Simulation summary

Within GGA-PBE, the neutral point defect C_{N} in TiNbCN (space group #160) (28-atom cell) is found to have a D(E) averaged from about 0.4 eV below to about 0.4 eV above E_F of 0.336 states/eV per atom.